First-principles data

Calculations on the reactant complex of the gas-phase protolysis PtF5I + HI → PtF4I2 + HF (triplet) with PBE0-D3(BJ)//ωB97X-D3(BJ) (remark: not checked against measurements; strong spin-orbit coupling is left out) yield an enthalpy minus the summed enthalpies of the isolated reactants, all at 298 K of -50.4 kJ mol⁻¹.
Calculations on the reactant complex of the gas-phase protolysis MoCp2Cl2 + HCOOH → Mo(HCOO)CpCl2 + CpH (calculated as a singlet) with PBE0-D3(BJ)//ωB97X-D3(BJ) (remark: not checked against measurements) yield an enthalpy minus the summed enthalpies of the isolated reactants, all at 298 K of -54.3 kJ mol⁻¹.
Calculations on the product complex of the gas-phase protolysis Rh(hfac)(CO)2 + CH3CH(CH3)OH → Rh(CH3CH(CH3)O)(CO)2 + Hhfac (singlet; Hhfac: hexafluoroacetylacetone (enol), hfac: hexafluoroacetylacetonate) with r²SCAN-D4//ωB97X-D3(BJ) (remark: not checked against measurements) yield an enthalpy minus the summed enthalpies of the isolated reactants, all at 298 K of 94.9 kJ mol⁻¹.
Calculations on the reactant complex of the gas-phase reaction Ru(cymene) + Si(OH)3(Si(OH)3) → Ru(Si(OH)3)2(cymene) (triplet; second reactant: a molecular model of an oxygen vacancy, which is an Si-Si bond; surface modeled: silica; cymene: p-cymene) with PBE0-D3(BJ)//ωB97X-D3(BJ) (ωB97X-V for some structures) (remark: not checked against measurements) yield an enthalpy minus the summed enthalpies of the isolated reactants, all at 298 K of -91.0 kJ mol⁻¹.
Calculations on the reactant complex of the gas-phase abstraction Cu(Me-amd) + OH → Cu(CH3NC(CH3)NCH2) + H2O (doublet; Me-amd: N,N'-dimethylacetamidinate) with PBE0-D3(BJ)//ωB97X-D3(BJ) (remark: not checked against measurements) yield an enthalpy minus the summed enthalpies of the isolated reactants, all at 298 K of -290.3 kJ mol⁻¹.
With ωB97M-V//ωB97X-D3(BJ), we obtain for the reactant complex of the gas-phase protolysis TaH3Cp2 + CH3C(O)OH → TaH3(CH3C(O)O)Cp + CpH (calculated as a singlet) (remark: not checked against measurements) an enthalpy minus the summed enthalpies of the isolated reactants, all at 298 K of -37.5 kJ mol⁻¹.
Calculations on the reactant complex of the gas-phase abstraction TaCl5 + GeH3 → TaCl4 + GeH3Cl (doublet) with ωB97M-V//ωB97X-D3(BJ) (remark: not checked against measurements; strong spin-orbit coupling is left out) yield an enthalpy minus the summed enthalpies of the isolated reactants, all at 298 K of -29.2 kJ mol⁻¹.
Calculations on the product complex for the gas-phase ligand-exchange reaction WH(O)2Cl + AlH3 → WH2(O)2 + AlH2Cl (calculated as a singlet) with PBE0-D3(BJ)//ωB97X-D3(BJ) (remark: not checked against measurements) yield an enthalpy minus the summed enthalpies of the isolated reactants, all at 298 K of -162.3 kJ mol⁻¹.
Calculations on the reactant complex of the gas-phase abstraction Si(OCH3)4 + Br → Si(OCH2)(OCH3)3 + HBr (doublet) with r²SCAN-D4//ωB97X-D3(BJ) (remark: not checked against measurements) yield an enthalpy minus the summed enthalpies of the isolated reactants, all at 298 K of -23.2 kJ mol⁻¹.
Calculations on the product complex of the gas-phase protolysis Ir(CH2CHCHCH2)Cp + HI → Ir(CH2CHCHCH2)I + CpH (calculated as a singlet) with r²SCAN-D4//ωB97X-D3(BJ) (remark: not checked against measurements) yield an enthalpy minus the summed enthalpies of the isolated reactants, all at 298 K of -67.6 kJ mol⁻¹.
With ωB97M-V//ωB97X-D3(BJ), we obtain for the product complex for the gas-phase ligand-exchange reaction TaH2(CH3)Cl2 + BH3 → TaH3Cl2 + BH2CH3 (calculated as a singlet) (remark: not checked against measurements) an enthalpy minus the summed enthalpies of the isolated reactants, all at 298 K of -198.7 kJ mol⁻¹.
Calculations on the reactant complex (RC) of the protolysis Hf(OH)2I2(g) + H2O(g) → Hf(OH)3I(g) + HI(g) (calculated as a singlet) with PBE0-D3(BJ)//ωB97X-D3(BJ) (remark: not checked against measurements) yield an enthalpy minus the summed enthalpies of the isolated reactants, all at 298 K of -63.3 kJ mol⁻¹.
With r²SCAN-D4//ωB97X-D3(BJ), we obtain for the reactant complex of the gas-phase abstraction Pt(CH3)2(cod) + Br → Pt(CH2)(CH3)(cod) + HBr (doublet; cod: 1,5-cyclooctadiene) (remark: not checked against measurements) an enthalpy minus the summed enthalpies of the isolated reactants, all at 298 K of -116.3 kJ mol⁻¹.
Calculations on the reactant complex of the gas-phase protolysis InCl3 + CH3SH → In(CH3S)Cl2 + HCl (singlet) with r²SCAN-D4//ωB97X-D3(BJ) (remark: not checked against measurements) yield an enthalpy minus the summed enthalpies of the isolated reactants, all at 298 K of -90.9 kJ mol⁻¹.
Calculations on the product complex of the gas-phase ligand exchange MoCp2Cl2 + BH3 → MoHCp2Cl + BH2Cl (singlet) with PBE0-D3(BJ)//ωB97X-D3(BJ) (remark: not checked against measurements) yield an enthalpy minus the summed enthalpies of the isolated reactants, all at 298 K of -127.8 kJ mol⁻¹.
Calculations on the reactant complex of the gas-phase oxidative addition Rh(Me-amd)(CO) + HF → RhH(Me-amd)F(CO) (Me-amd = N,N'-dimethylacetamidinate) (singlet; Me-amd: N,N'-dimethylacetamidinate) with r²SCAN-D4//ωB97X-D3(BJ) (remark: not checked against measurements) yield an enthalpy minus the summed enthalpies of the isolated reactants, all at 298 K of -40.8 kJ mol⁻¹.
Calculations on the reactant complex of the gas-phase oxidative addition Ru(Me-amd)2(CO) + N2H4 → Ru(Me-amd)2(NH2)2(CO) (singlet; Me-amd: N,N'-dimethylacetamidinate) with PBE0-D3(BJ)//ωB97X-D3(BJ) (remark: not checked against measurements) yield an enthalpy minus the summed enthalpies of the isolated reactants, all at 298 K of -112.8 kJ mol⁻¹.
Calculations on the product complex for the gas-phase ligand-exchange reaction RhHCl2 + BH3 → RhH2Cl + BH2Cl (on the triplet surface) with PW6B95-D3(BJ)//ωB97X-D3(BJ) (remark: not checked against measurements) yield an enthalpy minus the summed enthalpies of the isolated reactants, all at 298 K of -131.9 kJ mol⁻¹.
Calculations on the product complex for the gas-phase ligand-exchange reaction Ru(CH3)Cl3 + Al(CH3)3 → Ru(CH3)2Cl2 + Al(CH3)2Cl (calculated as a singlet) with ωB97M-V//ωB97X-D3(BJ) (remark: not checked against measurements; a ground state's spin is unsure) yield an enthalpy minus the summed enthalpies of the isolated reactants, all at 298 K of -210.3 kJ mol⁻¹.
With ωB97M-V//ωB97X-D3(BJ), we obtain for the product complex of the gas-phase silylation NiCp(NO) + SiH4 → Ni(SiH3)(NO) + CpH (singlet) (remark: not checked against measurements; spin-contaminated) an enthalpy minus the summed enthalpies of the isolated reactants, all at 298 K of 80.3 kJ mol⁻¹.
Calculations on the pre-reaction complex of the gas-phase ligand exchange WCl5 + Al(C2H5)3 → W(C2H5)Cl4 + Al(C2H5)2Cl (total electron spin 1/2) with ωB97M-V//ωB97X-D3(BJ) (remark: not checked against measurements; strong spin-orbit coupling is left out) yield an enthalpy minus the summed enthalpies of the isolated reactants, all at 298 K of -38.7 kJ mol⁻¹.
Calculations on the reactant complex of the gas-phase oxidative addition RhH(CO)3 + CH3CH2I → RhH(C2H5)I(CO)3 (singlet) with ωB97M-V//ωB97X-D3(BJ) (remark: not checked against measurements) yield an enthalpy minus the summed enthalpies of the isolated reactants, all at 298 K of -27.4 kJ mol⁻¹.
Calculations on the reactant complex of the gas-phase ligand exchange Ni(acac)2 + SiCl4 → Ni(acac)Cl + SiCl3OC(CH3)(CHC(CH3)(O)) (triplet; acac: acetylacetonate) with ωB97M-V//ωB97X-D3(BJ) (remark: not checked against measurements; a ground state's spin is unsure) yield an enthalpy minus the summed enthalpies of the isolated reactants, all at 298 K of -25.5 kJ mol⁻¹.
With ωB97M-V//ωB97X-D3(BJ), we obtain for a reaction intermediate of IrHF5 + AlH3 → IrH2F4 + AlH2F (ligand exchange, gas phase) (multiplicity 4, sole reacting bonds old Ir-F and new Al-F) (remark: not checked against measurements; strong spin-orbit coupling is left out) an enthalpy minus the summed enthalpies of the isolated reactants, all at 298 K of -299.9 kJ mol⁻¹.